Relaxed structures from a DFT study of these cases:
- a 2-atom Mo cluster on bare monoclinic ZrO2(-111)
- a single Mo adatom on bare monoclinic ZrO2(-111)
- a 3-atom Mo cluster on bare monoclinic ZrO2(-111)
- a 4-atom Mo cluster on bare monoclinic ZrO2(-111)
- a 5-atom Mo cluster on bare monoclinic ZrO2(-111)
- a 6-atom Mo cluster on bare monoclinic ZrO2(-111)

They can include metastable forms and reference structures, such as a clean host or a free molecule. Learned potentials proposed many of the starting structures, and made any amorphous part.

A slab (Mo4O72Zr36), relaxed in rev-vdW-DF2 with the first 36 atoms held:
112
Lattice="11.9703 0 0 -4.9808 11.1149 0 0 0 27.3" pbc="T T F"
O 8.003 3.232 2
O 2.352 6.937 2
O -3.298 10.642 2
O 10.682 0.442 2.446
O 5.032 4.147 2.446
O -0.619 7.852 2.446
O 4.436 0.532 2.537
O -1.214 4.237 2.537
O 5.106 7.942 2.537
O 8.232 0.659 2.926
Zr 9.528 2.347 2.899
O 2.582 4.364 2.926
Zr 3.877 6.052 2.899
O -3.069 8.069 2.926
Zr -1.773 9.757 2.899
O 1.8 2.027 3.142
O 8.12 5.732 3.142
O 2.47 9.437 3.142
Zr 3.832 2.599 3.155
Zr -1.819 6.304 3.155
Zr 4.501 10.009 3.155
Zr 6.307 0.128 3.431
Zr 0.589 0.353 3.428
Zr 0.657 3.833 3.431
Zr 6.909 4.058 3.428
Zr 6.976 7.538 3.431
Zr 1.258 7.762 3.428
O 5.876 2.143 3.948
O 0.226 5.848 3.948
O 6.546 9.553 3.948
O -0.562 2.257 4.149
O 5.758 5.962 4.149
O 0.108 9.667 4.149
O 8.593 3.098 4.498
O 2.943 6.803 4.498
O -2.708 10.508 4.498
O 3.778 2.957 5.15
O 4.441 10.39 5.139
O -1.885 6.674 5.153
O 6.703 0.216 5.526
O 1.046 3.924 5.512
O 7.368 7.619 5.525
O 0.232 0.311 5.745
O 6.566 4.01 5.754
O 0.91 7.71 5.755
Zr -0.123 5.778 6.045
Zr 5.546 2.055 6.062
Zr 6.215 9.481 6.079
O 4.258 0.468 6.221
O -1.414 4.178 6.195
O 4.912 7.865 6.179
Zr -0.282 2.296 6.297
Zr 6.051 6.007 6.296
Zr 0.396 9.71 6.321
Zr 8.607 3.613 6.524
Zr 2.966 7.308 6.519
Zr -2.701 10.993 6.528
O 4.094 5.417 6.624
O -1.563 9.133 6.613
O 9.746 1.726 6.659
Zr 8.471 0.104 6.787
Zr 2.807 3.831 6.759
Zr -2.871 7.572 6.814
O 1.776 1.895 7.069
O 8.095 5.61 7.114
O 2.447 9.297 7.095
O 7.296 1.978 7.334
O 1.636 5.66 7.321
O -4.015 9.414 7.305
O 4.567 2.923 7.705
O -1.086 6.635 7.688
O 5.169 10.255 7.681
O -0.208 2.889 8.32
O 6.063 6.536 8.337
O 0.384 10.116 8.372
O 2.676 0.04 8.663
O 8.91 3.656 8.672
O 3.25 7.309 8.653
O 8.09 0.056 8.932
O 2.493 3.728 8.897
O -3.163 7.518 8.94
Zr 1.494 1.847 9.3
O 0.048 0.305 9.365
Zr 7.691 2.08 9.409
Zr 7.756 5.604 9.413
Zr 2.036 5.753 9.392
Zr 2.073 9.209 9.39
Zr -3.542 9.613 9.546
Zr 4.546 3.326 9.691
O 6.547 3.902 9.673
Zr -1.118 6.963 9.664
O 0.916 7.53 9.748
Zr 5.068 10.628 9.743
O 5.757 1.567 9.942
Zr -1.236 3.589 9.883
O 0.123 5.206 9.927
Zr 5.088 7.214 9.942
O 6.429 8.914 10.034
Zr -0.467 10.975 10.042
O 3.909 5.356 10.32
O -1.531 8.97 10.335
O 9.557 1.731 10.364
O -2.34 5.438 10.403
O 3.932 9.036 10.421
O 3.314 1.847 10.65
O 0.296 2.675 10.89
O 6.645 6.367 10.871
O 1.101 10.093 10.87
Mo -0.06 0.657 11.481
Mo 2.266 0.524 11.972
Mo 7.333 9.545 11.957
Mo -2.225 9.505 12.256

A slab (Mo4O72Zr36, net moment 2 μB), relaxed in PBEsol with the first 36 atoms held:
112
Lattice="11.9703 0 0 -4.9808 11.1149 0 0 0 27.3" pbc="T T F"
O 8.003 3.232 2
O 2.352 6.937 2
O -3.298 10.642 2
O 10.682 0.442 2.446
O 5.032 4.147 2.446
O -0.619 7.852 2.446
O 4.436 0.532 2.537
O -1.214 4.237 2.537
O 5.106 7.942 2.537
O 8.232 0.659 2.926
Zr 9.528 2.347 2.899
O 2.582 4.364 2.926
Zr 3.877 6.052 2.899
O -3.069 8.069 2.926
Zr -1.773 9.757 2.899
O 1.8 2.027 3.142
O 8.12 5.732 3.142
O 2.47 9.437 3.142
Zr 3.832 2.599 3.155
Zr -1.819 6.304 3.155
Zr 4.501 10.009 3.155
Zr 6.307 0.128 3.431
Zr 0.589 0.353 3.428
Zr 0.657 3.833 3.431
Zr 6.909 4.058 3.428
Zr 6.976 7.538 3.431
Zr 1.258 7.762 3.428
O 5.876 2.143 3.948
O 0.226 5.848 3.948
O 6.546 9.553 3.948
O -0.562 2.257 4.149
O 5.758 5.962 4.149
O 0.108 9.667 4.149
O 8.593 3.098 4.498
O 2.943 6.803 4.498
O -2.708 10.508 4.498
O 3.78 2.942 5.131
O -1.881 6.654 5.136
O 4.427 10.364 5.133
O 6.699 0.218 5.511
O 1.038 3.918 5.499
O 7.349 7.588 5.51
O 0.236 0.32 5.714
O 6.576 4.011 5.729
O 0.913 7.716 5.73
Zr 5.554 2.053 6.034
Zr -0.119 5.769 6.036
Zr 6.189 9.483 6.062
O 4.259 0.475 6.201
O -1.404 4.174 6.188
O 4.918 7.867 6.239
Zr -0.284 2.292 6.272
Zr 6.048 5.994 6.285
Zr 0.4 9.718 6.294
Zr 8.616 3.607 6.51
Zr 2.949 7.313 6.5
Zr -2.693 10.998 6.48
O 9.744 1.739 6.612
O 4.07 5.43 6.554
O -1.55 9.128 6.59
Zr 2.81 3.852 6.717
Zr -2.848 7.551 6.747
Zr 8.481 0.113 6.792
O 1.781 1.889 7.037
O 8.092 5.597 7.111
O 2.422 9.307 7.089
O -3.986 9.397 7.183
O 7.308 1.983 7.302
O 1.628 5.669 7.278
O 4.592 2.982 7.64
O -1.076 6.631 7.665
O 5.198 10.346 7.652
O -0.216 2.844 8.31
O 6.006 6.353 8.339
O 0.362 10.193 8.331
O 3.199 7.291 8.611
O -2.35 11.081 8.624
O 8.922 3.651 8.655
O 2.469 3.751 8.814
O -3.154 7.47 8.845
O 8.106 0.055 8.91
Zr 1.536 1.821 9.233
Zr -3.592 9.508 9.347
Zr 7.697 2.087 9.37
Zr 7.77 5.557 9.365
Zr 1.995 5.736 9.35
Zr 2.016 9.244 9.362
O 0.131 0.193 9.456
Zr 4.546 3.339 9.606
O 6.36 8.844 9.613
Zr -1.141 6.947 9.653
O 0.873 7.529 9.678
O 6.585 3.911 9.758
Zr 4.986 7.211 9.838
Zr 5.099 10.659 9.771
O 5.767 1.572 9.861
Zr -1.184 3.468 9.904
Zr -0.529 11.036 9.949
O 0.119 5.164 9.953
O 9.534 1.712 10.282
O 3.35 1.837 10.297
O -2.344 5.411 10.343
O 3.879 5.367 10.256
O 3.893 9.05 10.278
O -1.61 8.99 10.385
O 0.352 2.41 10.837
O 1.006 10.119 10.807
O 6.687 6.544 10.867
Mo 0.572 0.29 11.57
Mo 7.039 8.547 11.62
Mo -2.889 9.531 11.957
Mo 6.118 10.314 12.817

A slab (Mo4O72Zr36, net moment 2 μB), relaxed in rev-vdW-DF2 with the first 36 atoms held:
112
Lattice="11.9703 0 0 -4.9808 11.1149 0 0 0 27.3" pbc="T T F"
O 8.003 3.232 2
O 2.352 6.937 2
O -3.298 10.642 2
O 10.682 0.442 2.446
O 5.032 4.147 2.446
O -0.619 7.852 2.446
O 4.436 0.532 2.537
O -1.214 4.237 2.537
O 5.106 7.942 2.537
O 8.232 0.659 2.926
Zr 9.528 2.347 2.899
O 2.582 4.364 2.926
Zr 3.877 6.052 2.899
O -3.069 8.069 2.926
Zr -1.773 9.757 2.899
O 1.8 2.027 3.142
O 8.12 5.732 3.142
O 2.47 9.437 3.142
Zr 3.832 2.599 3.155
Zr -1.819 6.304 3.155
Zr 4.501 10.009 3.155
Zr 6.307 0.128 3.431
Zr 0.589 0.353 3.428
Zr 0.657 3.833 3.431
Zr 6.909 4.058 3.428
Zr 6.976 7.538 3.431
Zr 1.258 7.762 3.428
O 5.876 2.143 3.948
O 0.226 5.848 3.948
O 6.546 9.553 3.948
O -0.562 2.257 4.149
O 5.758 5.962 4.149
O 0.108 9.667 4.149
O 8.593 3.098 4.498
O 2.943 6.803 4.498
O -2.708 10.508 4.498
O 3.777 2.944 5.146
O 4.425 10.369 5.149
O -1.883 6.661 5.151
O 6.705 0.219 5.527
O 1.045 3.919 5.513
O 7.356 7.591 5.525
O 0.234 0.318 5.738
O 6.572 4.009 5.751
O 0.908 7.716 5.752
Zr 5.555 2.057 6.058
Zr -0.118 5.775 6.057
Zr 6.192 9.487 6.085
O 4.256 0.474 6.224
O -1.406 4.175 6.205
Zr -0.283 2.294 6.296
Zr 6.048 5.995 6.309
O 4.918 7.867 6.255
Zr 0.4 9.719 6.322
Zr 8.615 3.602 6.532
Zr 2.948 7.309 6.522
Zr -2.695 10.99 6.504
O 9.744 1.734 6.637
O 4.07 5.426 6.574
O -1.551 9.123 6.616
Zr 2.809 3.843 6.746
Zr 8.48 0.103 6.82
Zr -2.852 7.541 6.78
O 1.782 1.885 7.07
O 8.094 5.595 7.137
O 2.426 9.304 7.119
O -3.993 9.392 7.234
O 7.301 1.978 7.342
O 1.622 5.666 7.317
O 4.596 2.974 7.686
O -1.075 6.618 7.709
O 5.203 10.334 7.696
O -0.226 2.839 8.353
O 6.002 6.347 8.38
O 0.361 10.189 8.376
O 3.214 7.288 8.646
O 8.926 3.649 8.691
O -2.351 11.079 8.67
O 2.47 3.749 8.859
O -3.16 7.462 8.897
O 8.108 0.05 8.958
Zr 1.528 1.821 9.282
Zr 7.694 2.083 9.424
Zr 7.769 5.554 9.423
Zr 1.997 5.734 9.404
Zr 2.02 9.246 9.419
Zr -3.594 9.502 9.413
O 0.13 0.195 9.519
Zr 4.541 3.333 9.668
Zr -1.14 6.942 9.71
O 0.876 7.53 9.728
O 6.358 8.842 9.69
O 6.582 3.908 9.825
Zr 5.101 10.659 9.834
O 5.763 1.561 9.915
Zr 4.987 7.207 9.897
Zr -1.188 3.468 9.969
O 0.122 5.16 10.014
Zr -0.537 11.027 10.013
O 3.873 5.365 10.334
O 9.527 1.712 10.36
O 3.337 1.833 10.375
O -2.35 5.404 10.424
O -1.602 8.979 10.43
O 3.889 9.041 10.363
O 0.36 2.421 10.903
O 6.692 6.537 10.934
O 1.012 10.116 10.879
Mo 0.59 0.287 11.67
Mo 7.064 8.546 11.729
Mo -2.849 9.524 12.054
Mo 6.101 10.325 12.904

A slab (Mo5O72Zr36, net moment 2 μB), relaxed in r2SCAN+rVV10 with the first 36 atoms held:
113
Lattice="11.9703 0 0 -4.9808 11.1149 0 0 0 27.3" pbc="T T F"
O 8.003 3.232 2
O 2.352 6.937 2
O -3.298 10.642 2
O 10.682 0.442 2.446
O 5.032 4.147 2.446
O -0.619 7.852 2.446
O 4.436 0.532 2.537
O -1.214 4.237 2.537
O 5.106 7.942 2.537
O 8.232 0.659 2.926
Zr 9.528 2.347 2.899
O 2.582 4.364 2.926
Zr 3.877 6.052 2.899
O -3.069 8.069 2.926
Zr -1.773 9.757 2.899
O 1.8 2.027 3.142
O 8.12 5.732 3.142
O 2.47 9.437 3.142
Zr 3.832 2.599 3.155
Zr -1.819 6.304 3.155
Zr 4.501 10.009 3.155
Zr 6.307 0.128 3.431
Zr 0.589 0.353 3.428
Zr 0.657 3.833 3.431
Zr 6.909 4.058 3.428
Zr 6.976 7.538 3.431
Zr 1.258 7.762 3.428
O 5.876 2.143 3.948
O 0.226 5.848 3.948
O 6.546 9.553 3.948
O -0.562 2.257 4.149
O 5.758 5.962 4.149
O 0.108 9.667 4.149
O 8.593 3.098 4.498
O 2.943 6.803 4.498
O -2.708 10.508 4.498
O 3.763 2.959 5.137
O -1.885 6.655 5.133
O 4.45 10.364 5.139
O 6.691 0.218 5.511
O 1.046 3.898 5.52
O 7.364 7.626 5.51
O 0.245 0.302 5.733
O 6.57 4.015 5.742
O 0.905 7.717 5.737
Zr 6.21 9.467 6.05
Zr 5.521 2.088 6.053
Zr -0.089 5.772 6.073
O 4.247 0.46 6.192
O 4.914 7.892 6.217
Zr -0.267 2.29 6.292
O -1.38 4.161 6.252
Zr 6.051 6.011 6.314
Zr 0.38 9.706 6.285
Zr 8.62 3.602 6.506
Zr 2.947 7.284 6.51
Zr -2.682 11.015 6.502
O 9.734 1.718 6.586
O 4.11 5.447 6.595
O -1.568 9.138 6.621
Zr 8.452 0.141 6.728
Zr 2.82 3.858 6.8
Zr -2.851 7.518 6.756
O 2.435 9.312 7.048
O 1.763 1.88 7.096
O 8.123 5.572 7.085
O 7.297 1.983 7.3
O 1.671 5.685 7.281
O -4.006 9.397 7.309
O 4.55 2.914 7.647
O -1.13 6.653 7.628
O 5.254 10.367 7.68
O 6.217 6.624 8.296
O 0.428 10.223 8.34
O -0.317 2.629 8.376
O 8.904 3.631 8.673
O 3.25 7.468 8.657
O -2.38 11.064 8.659
O 8.113 0.049 8.835
O 2.437 3.686 8.881
O -3.218 7.454 8.901
Zr 1.484 1.814 9.34
Zr 2.178 9.244 9.264
Zr 7.66 2.033 9.372
Zr 7.714 5.506 9.375
O 0.824 7.578 9.441
Zr -3.639 9.489 9.375
Zr 2.105 5.759 9.546
O 4.274 5.336 9.556
Zr -1.236 7.033 9.64
Zr 4.503 3.197 9.721
O 6.574 3.788 9.673
O -0.014 5.179 9.661
Zr 5.211 10.758 9.65
O 0.25 0.196 9.759
Zr 5.053 7.393 9.831
Zr -1.264 3.479 9.897
Zr -0.552 10.886 9.934
O 5.781 1.408 9.952
O 6.453 8.972 9.958
O 9.553 1.655 10.304
O -1.794 9.105 10.284
O 3.989 9.277 10.345
O -2.38 5.416 10.413
O 3.261 1.64 10.465
O 0.512 2.838 10.911
O 6.477 6.174 10.89
O 0.912 9.758 10.891
Mo 0.982 7.621 11.541
Mo 4.658 5.306 11.569
Mo 0.225 5.457 11.703
Mo 2.17 4.059 11.996
Mo 2.809 6.191 12.613

A slab (Mo5O72Zr36), relaxed in r2SCAN+rVV10 with the first 36 atoms held:
113
Lattice="11.9703 0 0 -4.9808 11.1149 0 0 0 27.3" pbc="T T F"
O 8.003 3.232 2
O 2.352 6.937 2
O -3.298 10.642 2
O 10.682 0.442 2.446
O 5.032 4.147 2.446
O -0.619 7.852 2.446
O 4.436 0.532 2.537
O -1.214 4.237 2.537
O 5.106 7.942 2.537
O 8.232 0.659 2.926
Zr 9.528 2.347 2.899
O 2.582 4.364 2.926
Zr 3.877 6.052 2.899
O -3.069 8.069 2.926
Zr -1.773 9.757 2.899
O 1.8 2.027 3.142
O 8.12 5.732 3.142
O 2.47 9.437 3.142
Zr 3.832 2.599 3.155
Zr -1.819 6.304 3.155
Zr 4.501 10.009 3.155
Zr 6.307 0.128 3.431
Zr 0.589 0.353 3.428
Zr 0.657 3.833 3.431
Zr 6.909 4.058 3.428
Zr 6.976 7.538 3.431
Zr 1.258 7.762 3.428
O 5.876 2.143 3.948
O 0.226 5.848 3.948
O 6.546 9.553 3.948
O -0.562 2.257 4.149
O 5.758 5.962 4.149
O 0.108 9.667 4.149
O 8.593 3.098 4.498
O 2.943 6.803 4.498
O -2.708 10.508 4.498
O 3.761 2.954 5.137
O -1.869 6.65 5.138
O 4.438 10.363 5.143
O 6.685 0.182 5.518
O 1.048 3.925 5.518
O 7.363 7.621 5.506
O 0.243 0.308 5.74
O 6.555 4.021 5.728
O 0.928 7.718 5.737
Zr 6.206 9.48 6.041
Zr 5.536 2.074 6.069
Zr -0.099 5.765 6.05
O -1.387 4.178 6.222
O 4.917 7.88 6.19
O 4.259 0.461 6.257
Zr -0.273 2.305 6.321
Zr 6.034 5.993 6.283
Zr 0.397 9.696 6.298
Zr 8.615 3.576 6.502
Zr 2.971 7.319 6.517
Zr -2.696 11.024 6.507
O 9.751 1.715 6.599
O 4.091 5.444 6.623
O -1.579 9.136 6.554
Zr -2.839 7.557 6.724
Zr 8.446 0.142 6.774
Zr 2.812 3.822 6.778
O 8.113 5.587 7.046
O 1.762 1.898 7.091
O 2.447 9.304 7.127
O 7.309 1.986 7.221
O 1.652 5.693 7.318
O -4.016 9.381 7.292
O 4.52 2.945 7.651
O -1.049 6.696 7.662
O 5.251 10.333 7.67
O 6.115 6.564 8.316
O -0.3 2.756 8.369
O 0.342 10.007 8.363
O -2.428 11.007 8.628
O 8.982 3.674 8.656
O 3.273 7.348 8.67
O -3.173 7.453 8.828
O 8.144 0.059 8.874
O 2.454 3.752 8.907
Zr 7.867 5.519 9.227
Zr 1.358 1.838 9.401
Zr 7.671 2.122 9.426
O 6.463 3.93 9.378
Zr 2.041 5.782 9.394
Zr 2.117 9.281 9.406
Zr -3.637 9.438 9.374
O 5.636 1.437 9.583
Zr -1.099 7.044 9.639
O 0.234 0.104 9.708
Zr 4.442 3.242 9.709
Zr 5.206 10.627 9.654
O 0.947 7.613 9.821
Zr -0.649 10.934 9.849
O 0.108 5.262 9.868
Zr 5.116 7.184 9.905
Zr -1.206 3.608 10.018
O 6.455 8.844 9.96
O 3.893 5.391 10.287
O -1.766 9.068 10.291
O 9.797 1.494 10.377
O 3.247 1.664 10.359
O -2.313 5.556 10.352
O 3.983 9.105 10.377
O 0.373 2.717 10.851
O 6.621 6.1 10.868
O 1.054 10.321 10.886
Mo 6.472 1.248 11.646
Mo 6.815 4.108 11.593
Mo 8.675 1.959 12.05
Mo 8.509 3.846 13.388
Mo 6.35 2.881 13.464

A slab (Mo5O72Zr36, net moment 2 μB), relaxed in r2SCAN+rVV10 with the first 36 atoms held:
113
Lattice="11.9703 0 0 -4.9808 11.1149 0 0 0 27.3" pbc="T T F"
O 8.003 3.232 2
O 2.352 6.937 2
O -3.298 10.642 2
O 10.682 0.442 2.446
O 5.032 4.147 2.446
O -0.619 7.852 2.446
O 4.436 0.532 2.537
O -1.214 4.237 2.537
O 5.106 7.942 2.537
O 8.232 0.659 2.926
Zr 9.528 2.347 2.899
O 2.582 4.364 2.926
Zr 3.877 6.052 2.899
O -3.069 8.069 2.926
Zr -1.773 9.757 2.899
O 1.8 2.027 3.142
O 8.12 5.732 3.142
O 2.47 9.437 3.142
Zr 3.832 2.599 3.155
Zr -1.819 6.304 3.155
Zr 4.501 10.009 3.155
Zr 6.307 0.128 3.431
Zr 0.589 0.353 3.428
Zr 0.657 3.833 3.431
Zr 6.909 4.058 3.428
Zr 6.976 7.538 3.431
Zr 1.258 7.762 3.428
O 5.876 2.143 3.948
O 0.226 5.848 3.948
O 6.546 9.553 3.948
O -0.562 2.257 4.149
O 5.758 5.962 4.149
O 0.108 9.667 4.149
O 8.593 3.098 4.498
O 2.943 6.803 4.498
O -2.708 10.508 4.498
O 3.76 2.971 5.126
O -1.869 6.659 5.142
O 4.448 10.374 5.144
O 6.686 0.177 5.515
O 1.052 3.927 5.517
O 7.366 7.627 5.513
O 0.244 0.306 5.74
O 6.56 4.035 5.724
O 0.928 7.722 5.742
Zr -0.093 5.768 6.049
Zr 5.524 2.077 6.07
Zr 6.205 9.484 6.055
O 4.249 0.449 6.216
O -1.389 4.186 6.197
O 4.918 7.884 6.183
Zr -0.269 2.307 6.299
Zr 6.041 5.998 6.3
Zr 0.391 9.702 6.301
Zr 8.613 3.603 6.487
Zr 2.975 7.322 6.512
Zr -2.691 11.024 6.505
O 9.763 1.723 6.613
O -1.584 9.136 6.578
O 4.105 5.446 6.656
Zr -2.843 7.55 6.742
Zr 8.455 0.148 6.754
Zr 2.831 3.81 6.79
O 1.755 1.898 7.093
O 8.109 5.6 7.069
O 2.453 9.317 7.118
O 7.325 1.99 7.183
O 1.661 5.702 7.313
O -4.02 9.384 7.307
O 4.482 2.864 7.627
O -1.055 6.679 7.67
O 5.247 10.33 7.699
O -0.272 2.815 8.34
O 6.128 6.621 8.336
O 0.353 10.054 8.361
O 8.996 3.671 8.635
O -2.432 11.037 8.64
O 3.28 7.387 8.664
O 8.164 0.106 8.87
O 2.472 3.774 8.931
O -3.171 7.466 8.86
O 6.471 3.934 9.222
Zr 7.843 5.502 9.286
Zr 1.394 1.855 9.385
Zr 7.712 2.146 9.357
Zr 2.053 5.802 9.384
Zr 2.13 9.273 9.359
Zr -3.661 9.454 9.377
O 5.708 1.435 9.633
Zr -1.103 7.043 9.642
O 0.205 0.156 9.667
Zr 5.183 10.711 9.689
Zr 4.511 3.328 9.758
O 0.94 7.633 9.782
Zr -1.171 3.621 9.948
O 0.13 5.284 9.882
Zr 5.123 7.233 9.913
Zr -0.686 10.912 9.883
O 6.459 8.903 10.028
O -2.291 5.527 10.339
O 3.898 5.472 10.291
O -1.768 9.097 10.302
O 3.205 1.635 10.443
O 9.655 1.644 10.442
O 3.985 9.155 10.363
O 0.359 2.71 10.835
O 6.611 6.087 10.895
O 1.107 10.279 10.87
Mo 6.245 1.109 11.658
Mo 6.469 4.098 11.726
Mo 8.195 2.295 12.007
Mo 4.419 2.393 12.418
Mo 6.208 3.075 13.738

A slab (Mo5O72Zr36), relaxed in r2SCAN+rVV10 with the first 36 atoms held:
113
Lattice="11.9703 0 0 -4.9808 11.1149 0 0 0 27.3" pbc="T T F"
O 8.003 3.232 2
O 2.352 6.937 2
O -3.298 10.642 2
O 10.682 0.442 2.446
O 5.032 4.147 2.446
O -0.619 7.852 2.446
O 4.436 0.532 2.537
O -1.214 4.237 2.537
O 5.106 7.942 2.537
O 8.232 0.659 2.926
Zr 9.528 2.347 2.899
O 2.582 4.364 2.926
Zr 3.877 6.052 2.899
O -3.069 8.069 2.926
Zr -1.773 9.757 2.899
O 1.8 2.027 3.142
O 8.12 5.732 3.142
O 2.47 9.437 3.142
Zr 3.832 2.599 3.155
Zr -1.819 6.304 3.155
Zr 4.501 10.009 3.155
Zr 6.307 0.128 3.431
Zr 0.589 0.353 3.428
Zr 0.657 3.833 3.431
Zr 6.909 4.058 3.428
Zr 6.976 7.538 3.431
Zr 1.258 7.762 3.428
O 5.876 2.143 3.948
O 0.226 5.848 3.948
O 6.546 9.553 3.948
O -0.562 2.257 4.149
O 5.758 5.962 4.149
O 0.108 9.667 4.149
O 8.593 3.098 4.498
O 2.943 6.803 4.498
O -2.708 10.508 4.498
O 3.75 2.926 5.121
O 4.446 10.342 5.14
O -1.889 6.62 5.151
O 6.684 0.183 5.518
O 1.025 3.923 5.506
O 7.367 7.616 5.52
O 0.245 0.29 5.741
O 6.563 4.022 5.721
O 0.919 7.714 5.733
Zr -0.114 5.771 6.049
Zr 6.222 9.474 6.05
Zr 5.539 2.071 6.068
O 4.936 7.881 6.241
O 4.268 0.455 6.295
Zr -0.27 2.281 6.314
O -1.374 4.171 6.314
Zr 6.045 5.982 6.297
Zr 0.388 9.685 6.315
Zr 8.615 3.592 6.527
Zr 2.974 7.309 6.493
O -1.593 9.124 6.549
Zr -2.683 11.006 6.512
O 9.745 1.71 6.559
O 4.07 5.457 6.567
Zr 8.46 0.14 6.737
Zr 2.799 3.835 6.729
Zr -2.853 7.522 6.77
O 1.779 1.887 7.058
O 8.101 5.574 7.097
O 2.471 9.298 7.085
O 7.331 1.999 7.209
O 1.642 5.689 7.296
O -3.997 9.381 7.324
O 4.547 3.069 7.566
O -1.051 6.718 7.673
O 5.268 10.363 7.667
O -0.337 2.555 8.378
O 6.046 6.413 8.352
O 0.346 9.867 8.381
O 8.881 3.62 8.739
O 3.21 7.344 8.658
O -2.414 11.061 8.691
O 8.133 0.011 8.843
O 2.398 3.711 8.851
O -3.192 7.412 8.882
O 5.575 1.399 9.212
Zr 2.133 9.188 9.314
Zr 1.356 1.797 9.378
Zr 7.609 1.975 9.392
Zr 7.758 5.492 9.418
Zr 1.993 5.758 9.368
Zr -3.609 9.44 9.401
Zr 4.394 3.31 9.608
O 6.435 3.831 9.648
Zr -1.108 7.057 9.652
Zr 5.209 10.623 9.652
O 0.242 0.081 9.816
O 0.04 5.218 9.752
O 6.436 8.845 9.85
Zr 5.107 7.194 9.924
O 0.934 7.553 9.881
Zr -0.553 10.998 9.887
Zr -1.194 3.55 10.016
O 3.844 5.361 10.237
O -1.747 9.038 10.291
O 9.636 1.524 10.368
O 3.991 9.106 10.367
O 3.294 1.729 10.515
O -2.33 5.566 10.537
O 0.411 2.705 10.828
O 1.171 10.256 10.84
O 6.581 6.249 10.885
Mo 6.67 3.391 11.679
Mo 8.791 2.386 12.101
Mo 6.343 0.711 12.151
Mo 4.571 1.919 12.283
Mo 8.914 4.554 12.254

A slab (Mo5O72Zr36), relaxed in r2SCAN+rVV10 with the first 36 atoms held:
113
Lattice="11.9703 0 0 -4.9808 11.1149 0 0 0 27.3" pbc="T T F"
O 8.003 3.232 2
O 2.352 6.937 2
O -3.298 10.642 2
O 10.682 0.442 2.446
O 5.032 4.147 2.446
O -0.619 7.852 2.446
O 4.436 0.532 2.537
O -1.214 4.237 2.537
O 5.106 7.942 2.537
O 8.232 0.659 2.926
Zr 9.528 2.347 2.899
O 2.582 4.364 2.926
Zr 3.877 6.052 2.899
O -3.069 8.069 2.926
Zr -1.773 9.757 2.899
O 1.8 2.027 3.142
O 8.12 5.732 3.142
O 2.47 9.437 3.142
Zr 3.832 2.599 3.155
Zr -1.819 6.304 3.155
Zr 4.501 10.009 3.155
Zr 6.307 0.128 3.431
Zr 0.589 0.353 3.428
Zr 0.657 3.833 3.431
Zr 6.909 4.058 3.428
Zr 6.976 7.538 3.431
Zr 1.258 7.762 3.428
O 5.876 2.143 3.948
O 0.226 5.848 3.948
O 6.546 9.553 3.948
O -0.562 2.257 4.149
O 5.758 5.962 4.149
O 0.108 9.667 4.149
O 8.593 3.098 4.498
O 2.943 6.803 4.498
O -2.708 10.508 4.498
O 3.767 2.946 5.141
O -1.884 6.658 5.128
O 4.442 10.344 5.142
O 6.693 0.208 5.506
O 1.038 3.892 5.519
O 7.361 7.629 5.513
O 0.253 0.308 5.73
O 6.561 4.001 5.739
O 0.908 7.726 5.726
Zr 5.536 2.066 6.043
Zr -0.1 5.779 6.065
Zr 6.214 9.473 6.051
O 4.25 0.468 6.209
Zr -0.276 2.282 6.299
O -1.383 4.162 6.267
Zr 6.05 5.996 6.308
O 4.937 7.883 6.252
Zr 0.388 9.697 6.291
Zr 8.611 3.601 6.5
Zr 2.964 7.293 6.52
Zr -2.684 11.024 6.51
O 9.717 1.716 6.55
O 4.092 5.426 6.589
O -1.563 9.152 6.621
Zr 8.454 0.129 6.74
Zr 2.797 3.854 6.767
Zr -2.845 7.532 6.754
O 1.772 1.89 7.123
O 8.106 5.592 7.061
O 2.449 9.291 7.067
O 1.666 5.708 7.236
O 7.284 1.956 7.302
O -4.002 9.404 7.306
O -1.131 6.662 7.622
O 4.579 2.932 7.665
O 5.27 10.409 7.67
O 6.026 6.362 8.34
O 0.456 10.243 8.332
O -0.336 2.566 8.371
O 8.866 3.595 8.626
O 3.334 7.45 8.72
O -2.41 11.056 8.674
O 8.134 0.024 8.855
O 2.472 3.744 8.855
O -3.215 7.448 8.87
Zr 2.163 9.244 9.314
Zr 1.447 1.873 9.402
Zr 7.658 2.023 9.379
Zr 7.694 5.502 9.362
O 0.788 7.628 9.437
Zr -3.614 9.476 9.384
O -0.014 5.147 9.525
Zr 2.065 5.786 9.459
Zr 4.527 3.233 9.648
Zr 5.241 10.797 9.648
O 6.563 3.791 9.743
Zr -1.218 6.931 9.651
Zr -1.306 3.547 9.841
O 6.399 8.975 9.798
O 0.275 0.206 9.865
O 5.775 1.427 9.933
Zr -0.564 10.911 9.904
Zr 5.171 7.299 9.985
O 9.54 1.666 10.296
O 4.126 5.195 10.262
O -2.397 5.365 10.343
O -1.781 9.069 10.28
O 3.297 1.71 10.385
O 4.017 9.395 10.586
O 6.727 6.406 10.82
O 0.391 2.961 10.902
O 0.857 9.854 10.903
Mo 0.879 4.977 11.633
Mo 1.116 7.786 11.596
Mo 3.272 5.924 12.154
Mo 3.238 8.277 12.176
Mo 1.464 6.157 13.567
